Crystal  Case  Theory  Remark  Core-level Ga 2p3/2 binding-energy shift (relative to the substrate's own line) [eV]  Initial-state part of the Ga 2p3/2 shift (relative to the substrate's own line) [eV]  Final-state (screening) part of the Ga 2p3/2 shift (relative to the substrate's own line) [eV]
GaN(10-10) (clean surface)  surface Ga atom (bonded to 3 N, and to W of the adsorbate; 0.1 Å above the adsorbate-free surface's top heavy atom) beside reacted W(CO)6 (split into C6O5W (on Ga and N) and O (on Ga)), adsorbate coverage of 1.01 per nm²  r²SCAN ΔSCF on r²SCAN+rVV10 geometries  its lab check passed, but had no case like this; other products may be lower  0.67  0.88  -0.21